According to HSE06-D3(BJ)//r2SCAN+rVV10, the etch step (*O)3SiCl + HF(g) → (*O)3SiF + HCl(g) (HF replacing Cl) on α-cristobalite SiO2(101) surface with 4.9 single silanols/nm² (in-plane cell area of 1.63 nm²) (remark: r2SCAN+rVV10 missed its lab check on barriers; a higher saddle may lie on the way) has a forward barrier from the adsorbed state of 1.92 eV, a transition state energy ETS referenced to the free reactants of 1.24 eV and a ΔE‡_rev (adsorbed products → TS) of 2.01 eV.
According to ωB97M-V//r2SCAN+rVV10, the reaction N-Hf(C5H5)(NMe2)2* + N2H4 → N-Hf(C5H5)(NMe2)(NHNH2)* + HNMe2 (co-reactant's ligand exchange; following N-H* + HfCp(NMe2)3 → N-Hf(C5H5)(NMe2)2* + HNMe2; the grafted Hf is bonded to one NH of the surface) on β-Si3N4 (0001) surface with NH2 and NH densities of 6.0 and 6.0 nm⁻², respectively (surface supercell of 1.50 nm²) (remark: r2SCAN+rVV10 missed its lab check on barriers) has an Ea (relative to the adsorbed state) of 1.05 eV, a relative energy of the transition state (zero = separated reactants) of 0.54 eV, a ΔE‡_rev (adsorbed products) of 0.59 eV and a ΔE‡_overall, largest rise from any state to a subsequent one, desorption step included of 1.05 eV.